Calculated properties

compound; case; theory; remark; lowest principal value of the force dipole tensor at defect charge q = +2, Fermi level at the top of the valence band (positive when it dilates the crystal) [eV]; intermediate principal double-force moment of the defect (elastic dipole, positive = expansive), charge +2, Fermi level at the top of the valence band [eV]; highest elastic dipole principal value for the defect with charge +2, Fermi level at the top of the valence band (expansion positive) [eV]
3C-SiC; defect pair of N incorporated on the C sublattice and a H interstitial defect, most stable geometry for each charge state; HSE06 hybrid DFT; "the pair may not be bound; not checked against measurements"; -4.7; 0.3; 2.1